r2SCAN run on FeRh2Ge (iron rhodium germanide) in I4/mmm, (100) face, t_film = 7.9 Å finished: specific surface energy = 1.94 J/m2